Simulation summary

According to r²SCAN-D4//ωB97X-D3(BJ), the gas-phase dissociative ionization e⁻ + PH2(NHMe) → PH(NHMe) + H⁺ + 2 e⁻ (remark: not checked against measurements) has a thermochemical threshold energy at 0 K of 16.65 eV.

At the optB88-vdW//rev-vdW-DF2 level, Ni(iPr-amd) adsorbed on Al/Ni-terminated NiAl(110) (iPr-amd: N,N'-diisopropylacetamidinate) (remark: the same calculation in rev-vdW-DF2 missed its lab check) shows a formation energy (against Ni(s), CH4(g), NH3(g) and H2(g)) of 5.81 eV.

According to r²SCAN-D4//ωB97X-D3(BJ), the gas-phase ion-pair formation e⁻ + InMe2(OCH2CF3) → InMe2⁺ + OCH2CF3⁻ + e⁻ (remark: not checked against measurements) has a thermochemical threshold energy at 0 K of 7.04 eV.

According to RPBE//rev-vdW-DF2, the reaction Al(C2H5)2* + RuCl4* → Al(C2H5)2Cl* + RuCl3* on Al-terminated RuAl(100) has an activation barrier from the separately adsorbed reactants of 0.42 eV.